Calculated properties

Crystal; System; Functional; Remark; Result
amorphous SiO2 (OSiMe3: 2.1 nm⁻², OH: 2.1 nm⁻²); "C atom (in C4H13HfO4; bonded to 3 H and O; C-O 1.44 Å) of reacted Hf(OMe)4 (turned into C4H13HfO4 (with H from the slab, on O)), surface coverage 0.69 nm⁻²"; PBEsol ΔSCF on r2SCAN+rVV10 geometries; "not checked against measurements; one small patch, and a learned potential made the glass; the surface is metastable, as it has a lower form; other products may be lower"; core-level C 1s binding-energy shift (relative to C bonded to 3 H and O in gaseous Hf(OMe)4) -0.52 eV
hydroxylated monoclinic HfO2(-111), with 2.3 terminal OH and 2.3 bridging OH per nm²; "C atom (in C12H29N3Ta; bonded to 3 H and C; one of 7 alike) of the adsorbed product of the step O-H* + Ta(NtBu)(NEt2)3 → O-Ta(NtBu)(NEt2)2* + HNEt2, coverage 0.76 per nm²"; r2SCAN ΔSCF on r2SCAN+rVV10 geometries; "not checked against measurements; the product may have lower forms"; "core-level C 1s binding-energy shift (relative to C bonded to 3 H and C in gaseous Ta(NtBu)(NEt2)3, C-C 1.53 Å) 0.23 eV; initial-state part of the C 1s shift (relative to C bonded to 3 H and C in gaseous Ta(NtBu)(NEt2)3, C-C 1.53 Å) 0.90 eV; final-state (screening) part of the C 1s shift (relative to C bonded to 3 H and C in gaseous Ta(NtBu)(NEt2)3, C-C 1.53 Å) -0.67 eV"